Computed values

ordered HfTa0.5Nb0.5C2 (110) (P4/mmm, #123), 11.4 Å film
functional: RPBE
remark: doubtful: it includes the strain energy of another functional's geometry
specific surface energy: 1.43 J m-2

ordered W0.5Mo0.5N (P3m1, #156)
functional: PET-MAD-S 1.6 (machine-learned potential)
lowest q = 0 optical phonon frequency ν_opt (minus sign if imaginary): 82.30 cm-1

rutile SnO2 (100), 7.2 Å film
functional: PBEsol
computed direct band gap: 1.820 eV
experiment: bulk SnO2 (rutile, P42/mnm): band gap = 3.6 eV (direct, low temperature)

Ta3NbC4 (Cmmm), P substituting for C (next to 1 Nb and 5 Ta), 1 in 16
functional: vdW-DF
N(E) within ~0.4 eV of EF: 0.329 states/eV per atom

ordered GaP0.4As0.6 (11-20) (R3m, #160), 6.0 Å film
functional: PBE
specific surface energy: 0.65 J m-2

CdSb (010) (Pbca, #61), 12.2 Å film
functional: LDA
average nearest-neighbor distance ⟨dNN⟩: 2.762 Å
geometric slab thickness excluding atomic radii: 10.13 Å
minimum interatomic distance: 2.731 Å

hexagonal GaInO3 (10-10), 11.5 Å film
functional: MACE-MPA-0+D3(BJ) (machine-learned potential)
specific surface energy: 1.19 J m-2

TiZrHfN3 (Imm2, #44)
functional: SCAN
N(E) within ~0.4 eV of EF: 0.378 states/eV per atom

Sn4As3 (R-3m, #166)
functional: r2SCAN+rVV10
N(E) within ~0.4 eV of EF: 0.305 states/eV per atom

ordered In0.5Ga0.5AlO3 (R3, #146)
functional: vdW-DF-cx
E_f: -2.47 eV/atom

As2Se3 (R-3m, #166), 2D sheet, 2 layers
functional: HSE06+D3(BJ)
computed Eg: 0.85 eV
experiment: bulk As2Se3 (amorphous): optical gap = 1.8 eV (bulk glass)

W4VGe3Si7 (Cm, #8), neutral silicon-site vacancy (site 6 of 7), 30-atom cell
functional: PBEsol
mean outward displacement of first-shell atoms from the defect site: -0.034 Å
maximum change in position of a host atom: 0.212 Å